Calculated properties

orthorhombic K2PdSb2 [Cmcm] by r2SCAN+rVV10 -> formation energy from the elements -0.5 eV per atom
tetragonal Ag8Cu8Al15TcS32 [P-4] by r2SCAN meta-GGA -> formation energy from the elements -0.8 eV per atom